Simulation summary

rev-vdW-DF2 gives P4 Ti7 [C2/m, #12] (remark: not checked against measurements) a formation energy from the elements (from solid Ti and black phosphorus) of -1.2 eV/atom.
HISS predicts that V_O + H near the interface of a-Al$_{2}$O$_{3}$ on a-InGaZnO$_{4}$ (5.1 Å from interface 1 on the amorphous Al$_{2}$O$_{3}$ side) (remark: one site in one model; a nearby site is lower; a lower state of another sort isn't counted; a lower structure may be missing; the passivant doesn't stay bonded at the defect; not checked against measurements) has an energy of reaction for passivation, atoms referenced to H$_{2}$ molecules, Fermi energy at midgap of a-InGaZnO$_{4}$ (negative = exothermic) of -2.24 eV.
r2SCAN+rVV10 predicts that a short-circuited TiN(111)/Al$_{0.67}$Sc$_{0.33}$N(0001)/TiN(111) capacitor with a wurtzite film and Ti-terminated electrodes (8 cation planes thick, ordered alloy with zigzag chains of the rarer cation, at +2% biaxial strain, rock-salt TiN strained to fit the film, abrupt single-domain model) (remark: not checked against measurements) has a principal strain ε$_{min}$ of the electrode constrained to the film lattice (negative if compressive) of -3.7 % and a maximum in-plane principal strain applied to the electrode to match the film (positive for tension) of -3.2 %.
scalar-relativistic MP2 predicts that the isolated neutral Si–Ar diatomic system (lowest-energy spin-unrestricted solution found) (remark: unlike r2SCAN's) has a net number of unpaired spins at a separation of 0.45 Å of 2, a net number of unpaired spins at a separation of 0.5 Å of 2, a net number of unpaired spins at a separation of 0.6 Å of 2, a net number of unpaired spins at a separation of 0.7 Å of 2 and a net number of unpaired spins at a separation of 0.8 Å of 2.
r2SCAN predicts that Zr-terminated CrB-type ZrSi(010) with a flat, clean surface (cut with its top layer 0.67 Å above the next (Si) layer, primitive surface cell) (remark: not checked against measurements) has an interband reflection fraction for electrons of 0.05.
PBEsol on HSE06 geometries predicts that interstitial H (charge -1; 8.8 Å into the Si from the interface; nearest its centre are H at 0.0 Å, Si at 1.7 Å and Si at 2.4 Å) in a stack of SiO2 on Si(001) under 1.5% biaxial tension (remark: atoms' shifts narrowly missed their lab check; one small model of the interface) has a defect-induced initial-state Si 2p core-level shift for one atom 1.7 Å from the defect center of -0.42 eV, a mean initial-state Si 2p core-level shift (CLS) in binding energy due to the defect for 2 atoms at 2.4 Å from its centre of -0.36 eV, a defect-induced Si 2p XPS binding energy shift in the initial-state approximation, averaged over the 2 atoms forming the lower-valued of 2 sets located 2.6 Å from the center of the defect of -0.50 eV, a defect-induced initial-state Si 2p binding-energy shift for one atom 2.6 Å from the defect center (higher-valued of 2 site types at that distance) of -0.32 eV, an initial-state Si 2p core-electron binding energy shift (ΔCEBE) induced by the defect on one atom lying 2.7 Å from its centre, the lower in value of 2 classes at that radius of -0.42 eV and a defect-induced initial-state Si 2p binding-energy shift for one atom 2.7 Å from the defect center (higher-valued of 2 site types at that distance) of -0.28 eV.
RPBE on r2SCAN+rVV10 geometries predicts that a short-circuited metal-insulator-metal stack (metal: Mo(110), insulator: wurtzite Al$_{0.67}$Sc$_{0.33}$N(0001)) (8 cation planes thick, ordered alloy with zigzag chains of the rarer cation, bcc Mo strained to fit the film, abrupt single-domain model, with 1 N added for each outermost cation at its top interface, polarized away from the top interface) (remark: not checked against measurements; an electrode reconstructed) has an out-of-plane electric field in the film (negative when opposite to the polarization) of -4.4 MV/cm.
LAK + Boltzmann transport gives P21/m AuAl(010) with a flat, clean surface (primitive surface cell, cell with β = 92°) (remark: the same calculation in r2SCAN missed its lab check on pure metals) a 1 - p (0 for a specular surface) of 0.237, a dρ/d(1/t) per surface in the thick-film limit, averaged over transport directions of 4.83 μΩ cm nm, a (ρ − ρ$_{bulk}$)·d per surface of a thick film, current parallel to [100] of 7.13 μΩ cm nm, an added resistivity times thickness per surface of a thick film (current perpendicular to [100]) of 2.51 μΩ cm nm, a surface diffuseness 1 − p of the unrelaxed structure (0 = fully specular) of 0.234 and an excess resistivity × film thickness per surface, thick-film limit, assuming completely diffuse surface scattering of 20.40 μΩ cm nm.
r2SCAN-D4//ωB97X-D3(BJ) gives the gas-phase dissociative electron attachment e⁻ + InH3(SMe2) → InH2(SMe2)⁻ + H (remark: not checked against measurements) a thermodynamic threshold (T = 0 K) of 2.00 eV.
ωB97M-V without VV10//ωB97X-D3(BJ) predicts that gaseous PdOCl (name: chlorooxopalladium) (remark: not checked against measurements) has a static isotropic electronic polarizability α$_{iso}$ of 8.28 Å3.
transition-state theory on ωB97M(2)//PBE0-D3(BJ) with Lindemann falloff predicts that the gas-phase reaction Al(CH3CH(CH2)CH3)2Br → Al(CH3CH(CH2)CH3)(CH3)Br + CH3CHCH2 (remark: the same calculation in ωB97M-V missed its lab check on main-group rates) has a log10 k (s⁻¹) at 300 °C in 100 Pa N$_{2}$ of -1.5.
r2SCAN+rVV10 predicts that SiH$_{3}$(NiPr$_{2}$) adsorbate on monoclinic HfO$_{2}$(001) bearing 7.6 bridging F per nm² from fluorination (coverage 0.95 × 10¹⁴ cm⁻², molecular state) (remark: one of several forms of this termination; the surface is metastable, as it has a lower form) has a shortest bond from adsorbate H to surface Hf of 2.14 Å, a largest adsorption-induced change in Si-H bond length of 0.037 Å and a largest adsorption-induced change in Si-N bond length of -0.019 Å.
scalar-relativistic Hartree-Fock predicts that an isolated pair of neutral C and Ne atoms (lowest electronic state found, classical scattering by the repulsive part of the potential, by centre-of-mass energy) (remark: not checked against measurements) has a momentum transfer cross-section σ$_{mt}$ at a collision energy of 100 eV of 1.35 Å², a momentum transfer cross-section σ$_{mt}$ at a collision energy of 300 eV of 0.720 Å², a momentum transfer cross-section σ$_{mt}$ at a collision energy of 1000 eV of 0.288 Å² and a momentum transfer cross-section σ$_{mt}$ at a collision energy of 3000 eV of 0.0954 Å².
r2SCAN gives Cu_Ir at the (110) APB in Al1 Ir1 [Pm$\bar{3}$m, #221] (fault vector 1/2[1$\bar{1}$1], slid laterally off the ideal configuration) (remark: not checked against measurements; the reference site may not be converged) a segregation energy at the site closest to the fault plane (negative = bound) of -0.451 eV.
HSE06 on r2SCAN geometries gives Zn substituting for Ga at the Ga core of a 90° Shockley partial in As1 Ga1 [F$\bar{4}$3m, #216] (Burgers vector 1/6⟨112⟩, line along ⟨110⟩, glide plane (111), core structure: glide set, with the double-period reconstruction, one defect per 16.0 Å of line) (remark: not checked against measurements; includes the potential of a charged line, which depends on the cell) a (+1/-1) transition level above the bulk valence band maximum for the defect at the dislocation core of 0.83 eV.
RPBE on rescaled rev-vdW-DF2 geometries predicts that Zn_Ta in TaSi$_{2}$(10$\bar{1}$2) (Si-terminated, site depth 4.2 Å) (remark: the same calculation in rev-vdW-DF2 missed its lab check on pure metals) has a reaction energy ΔE for host + Zn(s) → Zn-substituted host + Ta(s) of 3.60 eV.
r2SCAN gives C on Al's site in zinc-blende AlAs [F-43m] (neutral, 1 unpaired electron) an off-center displacement of C of 0.01 Å.
PBEsol (partly with r2SCAN force constants) + T-matrix and Boltzmann transport predicts that a chromium-on-gallium substitution in β-Ga$_{2}$O$_{3}$ [C2/m, #12] (1×10²⁰ cm⁻³ neutral defects on octahedrally coordinated Ga sites, 3 unpaired spins each) (remark: the same calculation in r2SCAN missed its lab check; leaves out scattering by the defect's spin or reorientation) has a mode-averaged phonon-defect scattering rate at ν = 1.5 THz of 0.20 ns⁻¹, a mode-averaged phonon-defect scattering rate at ν = 2 THz of 0.87 ns⁻¹, a mode-averaged phonon-defect scattering rate at ν = 3 THz of 3.5 ns⁻¹, a mode-averaged phonon-defect scattering rate at ν = 4 THz of 18 ns⁻¹ and a mode-averaged phonon-defect scattering rate at ν = 6 THz of 35 ns⁻¹.
ωB97M-V//ωB97X-D3(BJ) predicts that the gas-phase dissociation InMe3(thf)⁻ (in loosely held pieces) → InMe2(thf) + CH3⁻ (thf: tetrahydrofuran) (remark: not checked against measurements; the ion is at best metastable; a dipole-bound anion wouldn't show in this basis) has a 0 K dissociation energy of 2.69 eV.
harmonic transition-state theory on RPBE//rev-vdW-DF2 gives the reaction CCCHCHCHO* + O* → CCCHCCHO* + OH* on Cu(111) a log10 of the forward rate coefficient in s⁻¹ per surface site at 200 °C, for unit coverages of the reactants of 2.3, a log10 of the forward rate coefficient in s⁻¹ per surface site at 300 °C, for unit coverages of the reactants of 4.1, a log10 of the forward rate coefficient in s⁻¹ per surface site at 400 °C, for unit coverages of the reactants of 5.4 and a log10 of the reverse rate constant in s⁻¹ at 300 °C, per site at unit coverages of 5.1.
ωB97X-D3(BJ) predicts that gaseous Si2F6⁺ (doublet, cation of: hexafluorodisilane) has a r(Si–F) of 1.545 Å and a Si–Si distance of 2.713 Å.
r2SCAN-D4//PBE0-D3(BJ) gives the gas-phase reaction Sn(OiPr)4 + H2S → Sn(OiPr)3(SH) + iPrOH (remark: not checked against measurements) a reaction enthalpy ΔH$_{r}$ at T = 298 K of -28.4 kJ mol⁻¹.
r2SCAN+rVV10 gives the removal of one surface atom as SiF3(g) on Si$_{0.5}$Ge$_{0.5}$(100)-(2×1) with one Cl per dimer atom, after substituting F for 4.9 Cl per nm² (in-plane supercell area: 1.23 nm2) (remark: not checked against measurements; a rebuilt layer, which a real surface needn't reach; an upper bound; one random arrangement of the alloy) a removal energy of the most easily removed site found, with surface species providing any ligands of 2.66 eV.
CCSD(T)//ωB97X-D3(BJ) gives gaseous RuOBr (name: bromooxoruthenium) (remark: not checked against measurements) a first VDE of the corresponding monoanion of 3.15 eV.